{"compound": "fivefold site of GaF3(01-12)", "system": "reaction Ga* + F* + H(Me2amd)(g) → Ga(Me2amd)* + HF(g) (Me2amd = N,N'-dimethylacetamidinate) at a top Ga atom (originally bonded to 5 F), 2.01 nm^2 surface supercell", "method": "HSE06-D3(BJ)//r2SCAN+rVV10", "remark": "not checked against measurements", "ligand uptake energy (negative = exothermic) [eV]": -1.48}
{"compound": "a free-standing (011) film of 4 cation layers cut from polar orthorhombic (Pca21) HfO2", "system": "polar axis c, 1×2 cell, with 1 × (O²⁻ added on the positive face and O²⁻ taken off on the negative face) per 74 Å² cell, faces named by its polarization as cut", "method": "r2SCAN+rVV10", "remark": "not checked against measurements", "E_rel of the parent crystal (reference: bulk monoclinic P21/c) [meV per cation]": 44.8}
{"compound": "4H-SiC", "system": "carbon–silicon divacancy (Va_C–Va_Si), 4H polytype, charge -3, spin 1/2, on the hexagonal site of C and the quasi-cubic site of Si, about Cs symmetry, nucleus: Si with 3 C at 1.90 to 1.95 Å, 3.06 Å from the atom with the most spin, mean of 2 alike", "method": "PBEsol on HSE06 geometries", "remark": "the isotropic part lacks core polarization", "²⁹Si isotropic hyperfine coupling constant [MHz]": -63.3, "²⁹Si anisotropic HFCC A_aniso (A∥ = A_iso + 2A_aniso) [MHz]": -8.53}
{"compound": "amorphous In-Ga oxide (In:Ga = 1:2)", "system": "O atom (bonded to 1 In and 2 Ga; 3.10 Å from the defect) at interstitial H (charge +1; as a hydroxyl; nearest metals Ga at 2.4 Å, In at 2.5 Å, Ga at 2.6 Å, In at 2.7 Å and Ga at 2.8 Å)", "method": "HSE06 on r2SCAN geometries", "remark": "such values missed their lab check; a learned potential made the glass", "electric quadrupole coupling constant C_Q of the O-17 nucleus [MHz]": 5.47}
{"compound": "vacuum-separated ZrO2 (110) slab containing 4 cation planes and constructed from the tetragonal structure (space group P42/nmc)", "system": "orientation given for a 3.6 × 3.6 × 5.2 Å bulk cell, each surface carrying 2 adsorbed H2O per 26 Å²", "method": "r2SCAN+rVV10", "remark": "this method missed its lab check; the bare film was held to its symmetry", "adsorption energy per H2O relative to the bare film (negative if favorable) [eV]": -2.132}
{"compound": "gaseous B(SiCl3)Cl2", "system": "name: dichloro(trichlorosilyl)borane", "method": "binary-encounter-Bethe (BEB) theory on Hartree-Fock orbitals with an ωB97M-V threshold", "remark": "not checked against measurements", "electron-impact TICS at 12 eV [Å²]": 0.164, "electron-impact TICS at 15 eV [Å²]": 1.58, "electron-impact TICS at 20 eV [Å²]": 6.03, "electron-impact TICS at 30 eV [Å²]": 12.4, "electron-impact TICS at 50 eV [Å²]": 17.6, "electron-impact TICS at 70 eV [Å²]": 18.6}
{"compound": "amorphous In-Ga-Zn oxide (In:Ga:Zn = 1:1:4)", "system": "O atom (bonded to 4 Zn; 3.60 Å from the defect) at an O vacancy holding two H (charge +2; as one H on metal and a hydroxyl; the missing O was bonded to 4 Zn; nearest metals Zn at 2.0 Å, Zn at 2.3 Å, Zn at 2.3 Å, Zn at 2.3 Å and Zn at 3.5 Å)", "method": "HSE06 on r2SCAN geometries", "remark": "such values missed their lab check; a learned potential made the glass", "electric quadrupole coupling constant C_Q of the O-17 nucleus [MHz]": -2.44}
{"compound": "the first intermediate in the aqueous cleavage of the Si-O bond of Si(OH)3-OCH3 (a cluster model of deposited SiO2) by water", "system": "3 further explicit waters, in pure water, associative path; at this point: adduct", "method": "B3LYP-D4/C-PCM", "Si–O distance to the leaving group [Å]": 1.701}
{"compound": "Ge in place of one Si atom in the top plane of the Si-terminated NiSi2(111) surface", "method": "RPBE on rescaled rev-vdW-DF2 geometries", "remark": "the same calculation in rev-vdW-DF2 missed its lab check on pure metals", "Ge-for-Si substitution energy vs. solid germanium and silicon [eV]": -0.13, "E_segr from a like site at 4.6 Å depth to this site (negative if exothermic) [eV]": -0.58}
{"compound": "the third transition state in the aqueous cleavage of the Ge-Ge bond of Ge(OGeH3)3-GeH3 (a cluster model of germanium under its native oxide) by OH⁻", "system": "3 further explicit waters, etchant at 1 mol/L, associative path; at this point: H transfer", "method": "B3LYP-D4/C-PCM", "Ge–Ge_LG distance (LG: leaving group) [Å]": 4.068, "magnitude of the imaginary frequency ν‡ [cm⁻¹]": 1411}
{"compound": "gas-phase reaction Al(CH3CH(CH3)O)(CH3)2 + Si(OH)(OSiH3)3 → Al(OSi(OSiH3)3)(CH3)2 + CH3CH(CH3)OH", "system": "second reactant: a molecular model of a lone silanol; surface modeled: silica", "method": "PW6B95-D3(BJ)//ωB97X-D3(BJ)", "remark": "not checked against measurements; the pair has a much lower bound form, so the molecule may stay on the site instead; the new group bends back onto the metal, which a surface may not allow", "enthalpy change of the reaction at 298 K [kJ mol⁻¹]": -40.7}
{"compound": "OH-terminated amorphous SiO2 (4.1 OH nm⁻²)", "system": "RuO4 adsorbed on a full inhibitor layer of benzotriazole (bound by benzotriazole + OH* → C6H4N3* + H2O; 2.1 per nm²), simulation cell cross-section 1.45 nm²", "method": "r2SCAN+rVV10", "remark": "one patch of a glass that a learned potential made; the slab has a lower form", "closest Ru···N contact, Ru of the molecule to N of an inhibitor [Å]": 3.14, "height of the precursor's Ru relative to the undisturbed layer's topmost non-H atom [Å]": -1.7, "net Bader charge of the adsorbed molecule [e]": -0.06}